First-principles data

formula	symmetry	case	method	remark	result
gas-phase protolysis Pt(CH3)2(cod) + CH3OH → Pt(CH3O)(CH3)(cod) + CH4	-	cod: 1,5-cyclooctadiene	transition-state theory with Eckart tunneling on PW6B95-D3(BJ)//ωB97X-D3(BJ)	the same calculation in ωB97M-V missed its lab check on rates	log10 rate constant (cm3 molecule-1 s-1, 100 °C, high-P limit) -32.4; log10 rate constant (cm3 molecule-1 s-1, 200 °C, high-P limit) -28.9; log10 rate constant (cm3 molecule-1 s-1, 300 °C, high-P limit) -26.5; log10 rate constant (cm3 molecule-1 s-1, 400 °C, high-P limit) -24.7
WSi2	I4/mmm	Mo on W's site	RPBE on r2SCAN geometries	not checked against measurements; may not be converged with the cell's size	heat of solution of molybdenum (references: bulk Mo and bulk W) -0.48 eV
amorphous SiO2 with a methylated surface, used as a model of SiOCH, having 2.8 Si-CH3 and 1.4 OH per square nanometer	-	reaction O-H* + SiPh(OMe)3 → O-SiPh(OMe)2* + MeOH (SiPh(OMe)3 = trimethoxy(phenyl)silane), 1.45 nm² cell, gas at 10 Pa	transition-state theory on r2SCAN+rVV10	this method missed its lab check on sticking probabilities; one patch of a glass that a learned potential made; the slab may have a lower form	log10 of the net turnover frequency in s⁻¹ at 150 °C, neglecting competing reactions -6.5; log10 of the net turnover frequency in s⁻¹ at 250 °C, neglecting competing reactions -6.1; log10 of the net turnover frequency in s⁻¹ at 350 °C, neglecting competing reactions -5.8; log10 of the net turnover frequency in s⁻¹ at 450 °C, neglecting competing reactions -5.6
polar orthorhombic (Pca21) Hf0.5Zr0.5O2 with Eu on 18.8% of the cation sites and compensating vacancies on 4.69% of the O sites	-	stress-free, one quasi-random Hf13Zr13Eu6O61 cell	HSE	not checked against measurements; the polar phase is strongly distorted; a more distorted form of the stress-free polar phase is lower	K_VRH 191 GPa; G_VRH 82 GPa
polar orthorhombic (Pca21) Hf0.5Zr0.5O2 with Ce on 6.25% of the cation sites	-	(111) film at -2% biaxial strain, one quasi-random Hf15Zr15Ce2O64 cell, lowest unconstrained path found for polarization reversal in 32 formula units	r2SCAN+rVV10	-	volume per cation site (TS) 33.91 Å3; calculated bandgap (at the transition state) 2.47 eV
gaseous Si(CF3)⁻	-	triplet, anion of: (trifluoromethyl)silicon	B2GP-PLYP-D3(BJ)//ωB97X-D3(BJ)	the singlet is spin-contaminated, so the true gap is probably about twice this	ΔE(triplet → singlet) excluding zero-point energy 0.24 eV
(2×2) phase of fcc-site O on Ir(111) at 1/4 ML coverage	-	Si atom (in HISi; bonded to H and I, and to O and Ir of the surface) of reacted SiH2I2 (split into HISi (on Ir and O), OH (with O from the slab, with no bond to the surface) and I (on Ir)), coverage 0.98 per nm²	r2SCAN ΔSCF on r2SCAN+rVV10 geometries	its lab check passed, but had no case like this; other products may be lower	Fermi-referenced Si 2p3/2 XPS binding energy calibrated to a single measured peak 100.35 eV
perovskite BaZrO3	-	(110) film at +2% biaxial strain, space group Ibam, pseudocubic axes a ≤ b	DFT-LDA	the same calculation in PBEsol on the r2SCAN+rVV10 structure missed its lab check	ε_∞,aa 4.92; ε^∞_bb 4.92; electronic (ion-clamped) permittivity along c 4.96
an O vacancy holding one H in amorphous InGaZnO4 of low density (5.53 g/cm³)	-	charge +1, with H bonded to Ga at 1.63 Å, Zn at 1.79 Å, and 2.59 Å from the nearest O	r²SCAN	a learned potential made the glass; this method's wavenumbers just missed their lab check	highest harmonic wavenumber of H 1669 cm^-1; Bader net charge on hydrogen -0.43 e
hydroxylated monoclinic HfO2(-111) surface (2.3 terminal OH/nm², 2.3 bridging OH/nm²)	-	Hf atom (in C3H8HfN; bonded to N, and to 3 O of the surface) of the adsorbed product of the step O-H* + (O)2Hf(NEtMe)2* → (O)3Hf(NEtMe)* + HNEtMe (earlier: Hf(NEtMe)4 binds at O-H and loses NEtMe as HNEtMe, then the grafted group loses NEtMe as HNEtMe to another O-H), coverage 0.76 per nm²	PBEsol ΔSCF on r2SCAN+rVV10 geometries	not checked against measurements; the product may have lower forms; less sure for a transition metal in a compound	ΔBE(Hf 4f7/2) vs. Hf bonded to 4 N in Hf(NEtMe)4(g) 0.69 eV
Si (silicon)	-	Al–Cr complex (Al(Si)–Cr(i)), charge 0, spin 5/2, about C3v symmetry, nucleus: Si with 4 Si at 2.32 to 2.41 Å and 1 Cr at 2.50 Å, 2.5 Å from the atom with the most spin, mean of 3 alike	DD-PBE0 on HSE06 geometries	the isotropic part lacks core polarization	isotropic part of the ²⁹Si hyperfine tensor 7.77 MHz; ²⁹Si dipolar hyperfine coupling T (A∥ = a_iso + 2T) 0.81 MHz
amorphous phase of In-Ga-Zn-O with 3:1:1 cation stoichiometry	-	Zn atom (bonded to 4 O; 3.43 Å from the defect) at interstitial H (charge -1; as H on metal; nearest metals Zn at 1.7 Å, In at 1.9 Å, Zn at 2.5 Å, Ga at 3.0 Å and In at 3.1 Å)	r²SCAN	such values missed their lab check; a learned potential made the glass; usually not the lowest form at this charge	⁶⁷Zn NMR quadrupolar coupling parameter C_Q -23.1 MHz; η (EFG) 0.72
reaction 1/3 Ru3(CO)12(g) + 4 O3(g) → Ru(s) + 4 CO2(g) + 4 O2(g)	-	-	RPBE//rev-vdW-DF2	this method missed its lab check, putting depositions too far uphill	reaction energy (electronic) -15.42 eV; Gibbs free energy change at 200 °C for gaseous reactants and products each at 1 bar -17.57 eV; Gibbs free energy change at 300 °C for gaseous reactants and products each at 1 bar -18.03 eV; Gibbs free energy change at 400 °C for gaseous reactants and products each at 1 bar -18.48 eV
hafnon (hafnium silicate)	-	H interstitial defect (H(i)), charge 0, spin 1/2, about C2 symmetry, nucleus: H with 2 Si at 1.91 Å and 4 O at 1.92 to 2.04 Å, part of the defect and with the most spin	HSE	this charge is never the stable one	¹H A-tensor principal component of least magnitude 1224 MHz; ¹H hyperfine parameter A_2 (principal values ordered by magnitude) 1242 MHz; ¹H principal hyperfine coupling constant (largest in magnitude) 1243 MHz
HfZrO4	P-1	Sb on Zr's site, an ordered alloy	HSE	-	distance between Sb and its nearest neighbor O in the +1 charge state 1.96 Å; distance of the Sb atom from the lattice site, charge +1 0.14 Å; distance between Sb and its nearest neighbor O in the -1 charge state 2.04 Å; distance of the Sb atom from the lattice site, charge -1 0.17 Å
near-interface O vacancy with added NH, for a-HfO2 on a-InGa3Zn2O8	-	0.7 Å into the amorphous InGa3Zn2O8 from interface 1	HSE	one site in one model; a nearby site is lower; a lower state of another sort isn't counted; a lower structure may be missing; includes a wider rearrangement of the stack; not checked against measurements	E_bind (>0 = bound) relative to free NH•, charge +2 before and after 2.00 eV